First-principles data

At the PBEsol level, Hf2Ru6C [Fm-3m] shows a density of states N(E) averaged over approximately EF ± 0.2 eV of 0.991 states/eV per atom, a Hill shear modulus of 129.8 GPa, an isotropic Young's modulus in the Voigt–Reuss–Hill (VRH) scheme of 336.7 GPa, a C11 of 404.0 GPa, a C12 of 211.8 GPa and a C44 of 158.9 GPa.
At the HISS level, Zr2TiN(10-10) surface [P6_3/mmc] (11.0 Å thick) shows a density of states N(E) averaged over approximately EF ± 0.2 eV of 0.496 states/eV per atom.